DFT results

formula, system, theory, remark, result
adsorbed WCl5 on amorphous Al2O3 at an OH coverage of 7.2 groups per nm², 0.90 intact molecules per nm², r2SCAN+rVV10, "not checked against measurements; one small patch, and a learned potential made the glass; the surface is metastable, as it has a lower form", adsorption energy E_ads (negative = exothermic) -2.13 eV
electron-induced loss of a singly charged bromine cation from gas-phase WCl2Br3 leaving neutral WCl2Br2 and 2 free electrons, -, PBE0-D3(BJ)//ωB97X-D3(BJ), not checked against measurements, thermodynamic threshold energy at 0 K 13.88 eV
bare Mo(110), "W atom (bonded to 6 C, and to Mo of the surface) of intact adsorbed W(CO)6, coverage 0.89 per nm²", r2SCAN+rVV10, "partly dissociated, with a bond stretched by over 18%", minimum bond distance r_min(W–C) 2.01 angstrom; maximum bond distance r_max(W–C) 2.46 angstrom; W–Mo(surf) bond length 2.70 angstrom; height h above the top non-H atom of the adsorbate-free slab 2.3 angstrom
Ti_In + H near the interface of amorphous HfO2 on amorphous In2O3, 3.0 angstroms inside the In2O3 (amorphous) from interface 1, HISS, one site in one model; shallow levels aren't counted, "stable charge state at the a-In2O3 VBM 4 e; equilibrium defect charge in the n-type limit, EF = EC of amorphous In2O3 2 e"
the gas-phase reaction ZnMe(NEt2) → ZnHMe + EtN=CHMe, -, transition-state theory on r2SCAN-D4//PBE0-D3(BJ), not checked against measurements, decadic logarithm of k∞ in s⁻¹ at a temperature of 200 °C -4.1; decadic logarithm of k∞ in s⁻¹ at a temperature of 300 °C -1.0; decadic logarithm of k∞ in s⁻¹ at a temperature of 400 °C 1.2
dimer-reconstructed Si(100)-(2×1) surface with each dimer atom capped by one H, "etch step (*Si)2(*SiH)SiH + H2O(g) → (*Si)2SiH(OH) + *SiH2 (H2O breaking the Si-Si dimer bond), surface area of 1.18 nm² per cell", transition-state theory on ωB97M-V//r2SCAN+rVV10 with a CCSD(T) cluster correction, r2SCAN+rVV10 missed its lab check on barriers, "log10 of the reaction rate per free site (s⁻¹) from the gas at 1 Torr and 25 °C -19.7; log10 of the reaction rate per free site (s⁻¹) from the gas at 1 Torr and 250 °C -10.1; log10 of the reaction rate per free site (s⁻¹) from the gas at 1 Torr and 600 °C -4.9; log10 k (k in s⁻¹) at 25 °C, starting from the adsorbed state -13.9; log10 k (k in s⁻¹) at 250 °C, starting from the adsorbed state -3.0"
4-atom nickel cluster supported on bare β-Si3N4(0001), non-reacted adsorption configuration, DFT-PBEsol, "the same calculation in r2SCAN+rVV10 missed its lab check; an atom lies within the surface; the surface is metastable, as it has a lower form", energy of the heaped or upright form less the flat-lying form 1.07 eV
amorphous InGaZnO4 with a low mass density of 5.24 g cm⁻³, "In atom (bonded to 5 O at 2.02 to 2.37 Å), quenched, defect-free, sample ID 5", DFT-r2SCAN, "such values missed their lab check, which had only other elements; a learned potential made the glass", ¹¹⁵In quadrupolar coupling constant C_Q -274 MHz; η (EFG) 0.56